First-principles data

r²SCAN ΔSCF on r²SCAN+rVV10 geometries run on NH2/NH-terminated β-Si3N4(10-10) with 4.5 NH2 nm⁻² and 4.5 NH nm⁻², In atom (bonded to 3 C, and to N of the surface) of intact adsorbed InMe3, adsorbate coverage of 0.76 per nm² (remark: not checked against measurements) finished: core-level In 3d5/2 binding-energy shift (relative to In bonded to 3 C in gaseous InMe3) = -2.48 eV, initial-state part of the In 3d5/2 shift (relative to In bonded to 3 C in gaseous InMe3) = -1.31 eV, final-state (screening) part of the In 3d5/2 shift (relative to In bonded to 3 C in gaseous InMe3) = -1.17 eV
r²SCAN ΔSCF on r²SCAN+rVV10 geometries run on bare amorphous Al2O3, In atom (bonded to 2 C, and to O of the surface) of intact adsorbed InMe3, coverage 0.90 per nm² (remark: not checked against measurements; one small patch, and a learned potential made the glass; partly dissociated, with a bond stretched by over 18%; at best metastable, as a reacted form is lower) finished: core-level In 3d5/2 binding-energy shift (relative to In bonded to 3 C in gaseous InMe3) = 0.45 eV, initial-state part of the In 3d5/2 shift (relative to In bonded to 3 C in gaseous InMe3) = 1.28 eV, final-state (screening) part of the In 3d5/2 shift (relative to In bonded to 3 C in gaseous InMe3) = -0.83 eV
RPBE ΔSCF on r²SCAN+rVV10 geometries run on pristine Pt(111), In atom (in CH3In; bonded to C, and to 3 Pt of the surface) of reacted InMe3 (split into CH3In (on Pt) and 2 × CH3 (on Pt)), adsorbate coverage of 0.94 per nm² (remark: not checked against measurements; other products may be lower) finished: core-level In 3d5/2 binding-energy shift (relative to In bonded to 3 C in gaseous InMe3, after adding the adsorbate-free surface's work function) = -0.96 eV
PBEsol ΔSCF on r²SCAN+rVV10 geometries run on hydroxylated bixbyite In2O3(111) surface with 3.4 bridging OH groups per nm², In atom (in C2H6In; bonded to 2 C, and to 2 O of the surface) of the adsorbed product of the step O-H* + InMe3 → O-InMe2* + CH4, adsorbate coverage of 0.56 per nm² (remark: its lab check passed, but had no case like this; the product may have lower forms) finished: core-level In 3d5/2 binding-energy shift (relative to the substrate's own line) = 0.55 eV
RPBE ΔSCF on r²SCAN+rVV10 geometries run on O/TiN(111) (1 ML in bulk-continuation N sites, 1/3 of the O present as OH), In atom (in C2H6In; bonded to 2 C, and to 2 O of the surface) of the adsorbed product of the step O-H* + InMe3 → O-InMe2* + CH4, adsorbate coverage of 1.08 per nm² (remark: not checked against measurements; an idealized termination; the product may have lower forms) finished: core-level In 3d5/2 binding-energy shift (relative to In bonded to 3 C in gaseous InMe3, after adding the adsorbate-free surface's work function) = -1.94 eV
PBEsol ΔSCF on r²SCAN+rVV10 geometries run on F-terminated amorphous HfO2 (6.7 F nm⁻²), In atom (bonded to 3 C, and to O of the surface) of intact adsorbed InMe3, adsorbate coverage of 0.84 per nm² (remark: not checked against measurements; one small patch, and a learned potential made the glass; the surface is metastable, as it has a lower form) finished: core-level In 3d5/2 binding-energy shift (relative to In bonded to 3 C in gaseous InMe3) = -0.59 eV
PBEsol ΔSCF on r²SCAN+rVV10 geometries run on clean C54-TiSi2(001) slab, In atom (bonded to Si of the surface) of reacted InCl3 (split into In (on Si) and 3 × Cl (on Ti)), adsorbate coverage of 0.64 per nm² (remark: not checked against measurements; the thin slab distorts; the surface is metastable, as it has a lower form; other products may be lower) finished: core-level In 3d5/2 binding-energy shift (relative to In bonded to 3 Cl in gaseous InCl3, after adding the adsorbate-free surface's work function) = -4.78 eV
HSE06 ΔSCF on r²SCAN+rVV10 geometries run on bare In0.5Ga0.5As(110), surface In atom (bonded to 3 As, and to Cl of the adsorbate; 0.3 Å below the adsorbate-free surface's top heavy atom) beside reacted HCl (split into Cl (on In) and H (on As)), coverage 0.69 per nm² (remark: its lab check passed, but had no case like this; the alloy is an ordered stand-in; other products may be lower) finished: core-level In 3d5/2 binding-energy shift (relative to the substrate's own line) = -0.18 eV